r²SCAN run on UFeGa [Amm2] finished: elastic shear modulus = 46 GPa, Young modulus = 119 GPa
r²SCAN run on Mn3Co4Si [I4/mmm] finished: site magnetic moment (max.) = 3.13 μ_B, saturation magnetisation μ_0M_s = 1.70 T, unsigned degree of spin polarisation at EF = 100 %, energetic preference for ferromagnetism over the lowest-lying alternative ordering = 107 meV per magnetic atom
r2SCAN+rVV10 run on Cs6SeI4 [R-3c], (12-32) surface plane finished: surface energy γ = 0.20 J m⁻²
r2SCAN+rVV10 run on AgSbTe [Pnma] finished: magnetization M = 0.00 Bohr magnetons per atom